crystal & symmetry & functional & remark & highest Γ-point phonon frequency [cm-1] \\
\hline
PbAg$_{2}$ & Fm-3m, no. 225 & PBEsol & without LO-TO splitting & 125 \\